compound; space group; case; theory; remark; defect formation energy [eV]
Ga2NbSbO8; Cm; neutral Ga vacancy (site 2 of 2), 36-atom cell, from the pure elements; PBEsol; -; 9.28
β-Ge3N4; P63/m; neutral N vacancy (site 2 of 2), 28-atom cell, Ge-rich; PBE+D3; doubtful: it includes the strain energy of another functional's geometry; 2.24
cubic Nb3Sn; -; Sn_Nb^0 center, supercell size: 32 atoms, chemical potential limit: Sn-rich; r²SCAN; -; 0.06
monoclinic W2Mo2Ge3Si5; Pm; Si_W^0 center (next to 4 Ge and 6 Si), 24-atom supercell, elemental reference states; PET-OMat-S (machine-learned potential); -; 3.76
rhombohedral intermetallic ZrTiPt2Sn2; R3m; V_Sn^0 center (4-fold site), 24-atom supercell, elemental reference states; PBE; -; 3.89
Ba2SrTi3O9; Amm2; neutral Ba vacancy (site 1 of 2), 30-atom cell, from the pure elements; PET-OMat-S (machine-learned potential); -; 8.36
hexagonal sodium tin phosphide (NaSnP); P63mc; Sn_Na^0 center, 24-atom supercell, elemental reference states; MACE-MPA-0 (machine-learned potential); -; 1.18
MnRh2Ti; Fm-3m; neutral Rh vacancy, 32-atom cell, from the pure elements; PBEsol; -; 2.12
monoclinic gallium aluminum antimonide (Ga2AlSb3); Pm; V_Al^0 center (site 2 of 2), 24-atom supercell, elemental reference states; LDA; doubtful: it includes the strain energy of another functional's geometry; 2.42
trigonal tin germanide (SnGe2); P3m1; F_i^0 center, supercell size: 24 atoms, chemical potential limit: Ge-rich; TPSS; doubtful: it includes the strain energy of another functional's geometry; -2.10
Pa3Sb4; I-43d; neutral Sb vacancy, 28-atom cell, Sb-rich; PBEsol; -; 3.09
monoclinic Ga2Al2N3As; Pm; V_Al^0 center (3-fold site), 32-atom supercell, elemental reference states; PET-OMAD-S (machine-learned potential); -; 2.70
monoclinic intermetallic TaMo2CuAl7; Cm; V_Al^0 center (next to 7 Al, 3 Mo and 2 Ta), 33-atom supercell, elemental reference states; MACE-MPA-0 (machine-learned potential); -; 2.27
Bi2Sb4Se2Te7; P1; neutral Te vacancy (site 2 of 7), 30-atom cell, from the pure elements; PET-OMat-S+D3(BJ) (machine-learned potential); -; 1.67
tetragonal WSi2; I4/mmm; N_i^0 center, supercell size: 27 atoms, chemical potential limit: Si-rich; PBEsol; -; 2.68
monoclinic AlB2N3; Cm; V_N^0 center (next to 1 B), 30-atom supercell, elemental reference states; rSCAN; doubtful: it includes the strain energy of another functional's geometry; 5.02
rhombohedral indium gallium aluminum selenide (InGaAl2Se6); R3; V_Se^0 center (site 1 of 2), 30-atom supercell, elemental reference states; PBEsol; doubtful; 2.13
orthorhombic ordered W0.5Mo0.5N; Pmc21; V_Mo^0 center, 32-atom supercell, elemental reference states; SevenNet-0 (machine-learned potential); -; 0.88
monoclinic ordered Ge0.3Si0.7; C2; Ge_Si^0 center (site 3 of 4), supercell size: 30 atoms, chemical potential limit: Ge-rich; PBE; -; 0.04
trigonal ordered MoS0.75Se1.25; P3m1; V_S^0 center (site 3 of 3), 36-atom supercell, elemental reference states; LDA; doubtful: it includes the strain energy of another functional's geometry; 3.99
trigonal tin germanide (SnGe5); P3m1; Ge_i^0 center, supercell size: 24 atoms, chemical potential limit: Ge-rich; PBE; -; 2.59
w-BN; P63mc; neutral H interstitial, under +2.4% of biaxial strain in the (0001) plane, 48-atom cell, B-rich; SevenNet-l3i5+D3(BJ) (machine-learned potential); -; 1.47
monoclinic intermetallic Hf2ZrMoPb2; C2/m; Zr_Pb^0 center, 36-atom supercell, elemental reference states; PW91; doubtful: it includes the strain energy of another functional's geometry; 1.24
NbMoSe2S2; P3m1; neutral Se-on-Mo antisite, 24-atom cell, from the pure elements; PET-OMAD-S (machine-learned potential); doubtful: it includes the strain energy of another functional's geometry; 4.83